## α-Al2O3 (R-3c), Zn on Al's site next to a vacancy of Al, charge -1, spin 3/2, about C1 symmetry
DD-PBE0 on HSE06 geometries results
remark: the ground state is unsure
total aluminum spin population: -0.04 electrons
total oxygen spin population: 3.01 electrons
total zinc spin population: 0.03 electrons

## aluminum nitride (AlN), Na atom occupying an Al lattice site, charge +1, spin 3/2, about C3v symmetry
PBEsol on HSE06 geometries results
total aluminum spin population: 0.05 electrons
total nitrogen spin population: 2.87 electrons
total sodium spin population: 0.08 electrons